r²SCAN+U+rVV10 run on Mn(OH)Cl [Pnma], (001) surface, ending in H over Cl, from the bulk band edges finished: E_vac − E_CBM = 1.83 eV